Calculated properties

CH3CH(CH3)OH* → CH3C(CH3)OH* + H* on Ir(111) precovered with 1.9 hfac nm⁻², 1.61 nm² cell, hfac: hexafluoroacetylacetonate / harmonic transition-state theory on RPBE//rev-vdW-DF2 (remark: the barrier may be too low, as DFT didn't follow the whole path; may be too fast, as any rise to the separated fragments isn't counted; the reactant is unbound in this method, so this means little) / decadic logarithm of the forward rate coefficient in s⁻¹ at 200 °C: 13.0 / decadic logarithm of the forward rate coefficient in s⁻¹ at 300 °C: 13.1 / decadic logarithm of the forward rate coefficient in s⁻¹ at 400 °C: 13.1
the reaction CH2C(O)CHCCH* → CH2C(O)CHCC* + H* on Al-terminated NiAl(100) / harmonic transition-state theory on optB88-vdW//rev-vdW-DF2 (remark: the same calculation in rev-vdW-DF2 missed its lab check on barriers) / decadic logarithm of the forward rate coefficient in s⁻¹ at 200 °C: 0.7 / decadic logarithm of the forward rate coefficient in s⁻¹ at 300 °C: 2.9 / decadic logarithm of the forward rate coefficient in s⁻¹ at 400 °C: 4.5 / base-10 logarithm of the per-site reverse rate constant in s⁻¹ at 300 °C and unit coverages: 4.8
elementary step MoO2Br2* + B* ⟶ MoO2Br* + BBr* on B-precovered Mo(321) at 16.2 B per nm², in-plane cell area 1.11 nm² / harmonic transition-state theory on rev-vdW-DF2 (remark: this method missed its lab check on clean surfaces' barriers; it may split as it lands; the search may have missed a lower arrangement of the layer; may be too fast, as any rise to the separated fragments isn't counted) / log10 of the forward rate constant in s⁻¹ at 200 °C, per site at unit coverages: 2.2 / log10 of the forward rate constant in s⁻¹ at 300 °C, per site at unit coverages: 4.2 / log10 of the forward rate constant in s⁻¹ at 400 °C, per site at unit coverages: 5.6
reaction Ru(C6H6)(chd)* → Ru(cyclo[CCHCHCHCHCH])(chd)* + H* on Ru(10-15) precovered with 5.9 NH per nm², 1.69 nm² cell, chd: 1,3-cyclohexadiene / harmonic transition-state theory on r2SCAN+rVV10//rev-vdW-DF2 (remark: the same calculation in rev-vdW-DF2 missed its lab check on clean surfaces' barriers; the layer rearranges into a higher form than its reference, and a lower one may exist; the search may have missed a lower arrangement of the layer; may be too fast, as any rise to the separated fragments isn't counted) / decadic logarithm of the forward rate coefficient in s⁻¹ at 200 °C: 7.5 / decadic logarithm of the forward rate coefficient in s⁻¹ at 300 °C: 8.4 / decadic logarithm of the forward rate coefficient in s⁻¹ at 400 °C: 9.1 / base-10 logarithm of the reaction probability per incident gas molecule at 300 °C, if not blocked by the layer: 0.0